Compound, Symmetry, Functional, Result, experiment
Li4CrTi3S8, Cm, DFT (r2SCAN), mean Bader charge (Li) 0.90 e; mean Bader charge (Cr) 1.42 e; mean Bader charge (Ti) 1.72 e; mean Bader charge (S) -1.28 e, -
Bi2Cu(SeO3)4, P21/c, r2SCAN+U, "sizes of spin moments (with spin-orbit coupling, Cu) 0.70 μB; net spin moment (with spin-orbit coupling) 1.00 μB per formula unit", -
RbPbIrCl6, P-31c, r2SCAN+rVV10, "band centre from the valence band top (filled shells, Ir 5d) -2.30 eV; electrons per atom (filled shells, Cl 3p) 5.4; band centre from the valence band top (filled shells, Cl 3p) -3.16 eV", -
ZrCuAl2, R-3m, DFT (r2SCAN), resistivity times mean free path along worst axis 34.0 ×10⁻¹⁶ Ω m², -
BeCdSi2P4, I-4, r2SCAN shifted to the HSE06 gap, refractive index at long wavelengths 3.01; electronic permittivity 9.05; refractive index at 589 nm 3.32; birefringence at long wavelengths 0.027; birefringence at 589 nm 0.048; onset of direct absorption at 1 per μm 2.58 eV, -
La4Au3Zn, Pmm2, DFT (r2SCAN), bulk modulus 62 GPa, -
Tl2EuP2S7, P-1, r2SCAN+rVV10, site moments (Eu) 6.42 μB, -
Ca2Ni3Al9, C2/c, DFT (r2SCAN), field gradient Vzz (Ca) -0.13 ×10²¹ V/m²; field gradient's asymmetry (Ca) 0.76; quadrupole coupling size (Ca) 0.125 MHz; highest NQR line (Ca) 0.025 MHz, -
FeBAs2O6, C2/c, r2SCAN+U+rVV10, volume 12.7 Å³/atom, -
Ru2Sb3Te, Pm, DFT (r2SCAN), elastic constant (C46) 0.3 GPa, -
V2Te3, C2/m, r2SCAN+rVV10, elastic constant (C46) -1.9 GPa, -
chiolite-type Na5Fe3F14, P4/mnc, r2SCAN+U, energy above hull 14 meV/atom; density 3.30 g/cm³, Na5Fe3F14 (high-temperature phase): density = 3260 kg/m³
PdTeSe, Pmn21, DFT (r2SCAN), interband ε2 (0.5 eV) 71; interband ε2 (0.75 eV) 57; interband ε2 (1 eV) 30; interband ε2 (1.25 eV) 20; interband ε2 (1.5 eV) 19; interband ε2 (2 eV) 13, -
HfTi5C5, C2/m, DFT (r2SCAN), elastic constant (C46) -1.0 GPa, -
Ca2Rh3P3, Pmmn, DFT (r2SCAN), elastic constant (C11) 186 GPa; elastic constant (C12) 86.9 GPa; elastic constant (C13) 83.5 GPa; elastic constant (C22) 233 GPa; elastic constant (C23) 110 GPa; elastic constant (C33) 248 GPa, -
Ir2VGa, P4/mmm, DFT (r2SCAN), "electrons per atom (filled shells, Ir 5d) 8.0; band centre from the Fermi level (filled shells, Ir 5d) -3.41 eV; electrons per atom (filled shells, V 3d) 3.8; band centre from the Fermi level (filled shells, V 3d) -2.40 eV; electrons per atom (filled shells, Ga 4s) 1.0; band centre from the Fermi level (filled shells, Ga 4s) -8.22 eV", -